{"formula": "Rb4BrF3", "sg": "R-3m", "xc": "DFT-r2SCAN", "mass per unit volume [g/cm³]": 3.80, "cohesive energy (E_coh) [eV atom⁻¹]": 3.48}
{"formula": "Sn12As2P7", "sg": "P-3m1", "xc": "DFT-r2SCAN", "mass per unit volume [g/cm³]": 5.98, "cohesive energy (E_coh) [eV atom⁻¹]": 3.27, "N(EF) [per eV per atom]": 0.30}
{"formula": "Sc6IrTe2", "sg": "P-62m", "xc": "DFT-r2SCAN", "mass per unit volume [g/cm³]": 5.98, "formation energy with respect to competing phases [meV per atom]": 8, "cohesive energy (E_coh) [eV atom⁻¹]": 4.89, "N(EF) [per eV per atom]": 0.93}
{"formula": "Sc2MoO6", "sg": "P312", "xc": "r2SCAN+rVV10", "mass per unit volume [g/cm³]": 4.51, "cohesive energy (E_coh) [eV atom⁻¹]": 6.57}
{"formula": "Sr3As14", "sg": "P21/c", "xc": "r2SCAN+rVV10", "mass per unit volume [g/cm³]": 4.92, "formation energy with respect to competing phases [meV per atom]": 24, "cohesive energy (E_coh) [eV atom⁻¹]": 3.37}
{"formula": "SrAu4Zn", "sg": "Cmmm", "xc": "r2SCAN+rVV10", "mass per unit volume [g/cm³]": 12.86, "formation energy with respect to competing phases [meV per atom]": 0, "cohesive energy (E_coh) [eV atom⁻¹]": 3.65, "N(EF) [per eV per atom]": 0.36}
{"formula": "Pd2AgCd", "sg": "I4/mmm", "xc": "DFT-r2SCAN", "mass per unit volume [g/cm³]": 10.93, "formation energy with respect to competing phases [meV per atom]": -10, "cohesive energy (E_coh) [eV atom⁻¹]": 3.34, "N(EF) [per eV per atom]": 0.26}
{"formula": "ZrCoP", "sg": "Pnma", "xc": "DFT-r2SCAN", "mass per unit volume [g/cm³]": 7.27, "formation energy with respect to competing phases [meV per atom]": -74, "cohesive energy (E_coh) [eV atom⁻¹]": 5.74, "N(EF) [per eV per atom]": 0.14}
{"formula": "HfZrBr4Cl2", "sg": "C2/m", "xc": "r2SCAN+rVV10", "mass per unit volume [g/cm³]": 4.73, "formation energy with respect to competing phases [meV per atom]": 31, "cohesive energy (E_coh) [eV atom⁻¹]": 4.37, "N(EF) [per eV per atom]": 0.16}
{"formula": "YMg3Pd2", "sg": "P6/mmm", "xc": "DFT-PBE", "mass per unit volume [g/cm³]": 5.10, "formation energy with respect to competing phases [meV per atom]": 73, "cohesive energy (E_coh) [eV atom⁻¹]": 3.22, "N(EF) [per eV per atom]": 0.56}
{"formula": "Ba3InSb3", "sg": "C2/m", "xc": "BEEF-vdW", "mass per unit volume [g/cm³]": 5.03}
{"formula": "KCu2NbS4", "sg": "P2", "xc": "r2SCAN+rVV10", "mass per unit volume [g/cm³]": 3.29, "formation energy with respect to competing phases [meV per atom]": 17, "cohesive energy (E_coh) [eV atom⁻¹]": 4.49}
{"formula": "Li5Si2", "sg": "R-3m", "xc": "DFT-r2SCAN", "mass per unit volume [g/cm³]": 1.51, "formation energy with respect to competing phases [meV per atom]": -2, "cohesive energy (E_coh) [eV atom⁻¹]": 2.74, "N(EF) [per eV per atom]": 0.14}
{"formula": "beta-calcium nitride", "xc": "DFT-r2SCAN", "mass per unit volume [g/cm³]": 2.72, "formation energy with respect to competing phases [meV per atom]": 17, "cohesive energy (E_coh) [eV atom⁻¹]": 4.10, "experimental value": "Ca3N2 (Ia-3): density = 2.63 g/cm³ (288 to 298 K)"}
{"formula": "PaNi4InH", "sg": "F-43m", "xc": "DFT-r2SCAN", "mass per unit volume [g/cm³]": 10.71, "formation energy with respect to competing phases [meV per atom]": 62, "cohesive energy (E_coh) [eV atom⁻¹]": 4.53, "N(EF) [per eV per atom]": 0.50}
{"formula": "Rh2Be", "sg": "I4/mmm", "xc": "DFT-r2SCAN", "mass per unit volume [g/cm³]": 10.19, "formation energy with respect to competing phases [meV per atom]": 49, "N(EF) [per eV per atom]": 1.03}
{"formula": "TaVOs", "sg": "P-3m1", "xc": "DFT-r2SCAN", "mass per unit volume [g/cm³]": 15.57, "formation energy with respect to competing phases [meV per atom]": 42, "cohesive energy (E_coh) [eV atom⁻¹]": 7.31}
{"formula": "Cs2HfSe2S", "sg": "Cmcm", "xc": "r2SCAN+rVV10", "mass per unit volume [g/cm³]": 4.93, "formation energy with respect to competing phases [meV per atom]": 37, "cohesive energy (E_coh) [eV atom⁻¹]": 4.44}
{"formula": "NaIr2Si2", "sg": "I4/mmm", "xc": "DFT-PBEsol", "mass per unit volume [g/cm³]": 9.54, "N(EF) [per eV per atom]": 0.48}
{"formula": "LiYCu2P2", "sg": "P-3m1", "xc": "DFT-r2SCAN", "mass per unit volume [g/cm³]": 5.28, "formation energy with respect to competing phases [meV per atom]": -33, "N(EF) [per eV per atom]": 0.05}
{"formula": "Pt7Al", "sg": "Fm-3m", "xc": "DFT-r2SCAN", "mass per unit volume [g/cm³]": 19.20, "formation energy with respect to competing phases [meV per atom]": 27, "cohesive energy (E_coh) [eV atom⁻¹]": 5.77, "N(EF) [per eV per atom]": 1.16}
{"formula": "HgTe2O5", "sg": "P-1", "xc": "r2SCAN+rVV10", "mass per unit volume [g/cm³]": 6.97, "cohesive energy (E_coh) [eV atom⁻¹]": 3.41}
{"formula": "CrSeI", "sg": "Pmmn", "xc": "r2SCAN+rVV10", "mass per unit volume [g/cm³]": 5.21, "formation energy with respect to competing phases [meV per atom]": 6, "cohesive energy (E_coh) [eV atom⁻¹]": 3.38}
{"formula": "RbNaZn3O4", "sg": "Cm", "xc": "DFT-r2SCAN", "mass per unit volume [g/cm³]": 4.97, "formation energy with respect to competing phases [meV per atom]": 8, "cohesive energy (E_coh) [eV atom⁻¹]": 3.53}
{"formula": "altaite (lead telluride)", "xc": "r2SCAN+rVV10", "mass per unit volume [g/cm³]": 8.14, "formation energy with respect to competing phases [meV per atom]": -283, "cohesive energy (E_coh) [eV atom⁻¹]": 3.29, "experimental value": "density = 8.1 g/cm³, cohesive energy = 465 kJ/mol, or 2.41 eV per atom (heats of formation)"}
{"formula": "K2Au3", "sg": "Immm", "xc": "DFT-r2SCAN", "mass per unit volume [g/cm³]": 8.22, "formation energy with respect to competing phases [meV per atom]": -47, "cohesive energy (E_coh) [eV atom⁻¹]": 2.76, "N(EF) [per eV per atom]": 0.21}
{"formula": "Nb6PdAs", "sg": "Pm-3", "xc": "DFT-PBEsol", "mass per unit volume [g/cm³]": 9.17, "N(EF) [per eV per atom]": 1.68}
{"formula": "NiSi2AsP2", "sg": "Imm2", "xc": "DFT-r2SCAN", "mass per unit volume [g/cm³]": 3.88, "cohesive energy (E_coh) [eV atom⁻¹]": 4.18, "N(EF) [per eV per atom]": 0.202}
{"formula": "dolomite-type BaSn(BO3)2", "xc": "r2SCAN+rVV10", "mass per unit volume [g/cm³]": 4.86, "formation energy with respect to competing phases [meV per atom]": -5, "cohesive energy (E_coh) [eV atom⁻¹]": 6.20}
{"formula": "Ca2H2Te", "sg": "P-3m1", "xc": "DFT-r2SCAN", "mass per unit volume [g/cm³]": 3.27, "formation energy with respect to competing phases [meV per atom]": 101, "cohesive energy (E_coh) [eV atom⁻¹]": 3.29}
{"formula": "TaH", "sg": "Cccm", "xc": "DFT-r2SCAN", "mass per unit volume [g/cm³]": 14.81, "cohesive energy (E_coh) [eV atom⁻¹]": 5.36, "N(EF) [per eV per atom]": 0.21, "experimental value": "TaH (phase not stated): density = 15.1 g/cm³ (298 K)"}
{"formula": "zirconium silicon selenide", "sg": "P4/nmm", "xc": "r2SCAN+rVV10", "mass per unit volume [g/cm³]": 5.92, "formation energy with respect to competing phases [meV per atom]": -109, "cohesive energy (E_coh) [eV atom⁻¹]": 5.72, "N(EF) [per eV per atom]": 0.09, "experimental value": "density = 5.98 g/cm³ (tetragonal, X-ray density)"}